Calculated properties

Task: estimate the DFT (r2SCAN) result for WFe$_{42}$Si$_{13}$As$_{2}$ (I4mm).
Answer: formation energy -0.17 eV per atom